Simulation summary

| formula | case | method | remark | shortest bond length between an O atom of the adsorbate and an Au atom of the surface [angstrom] | maximum change in O–H bond length upon adsorption [angstrom] |
|---|---|---|---|---|---|
| OH on clean Au(111) | adsorbed as the whole molecule, 0.86 per square nanometre | r²SCAN+rVV10 | the real surface's reconstruction is left out | 2.28 | -0.008 |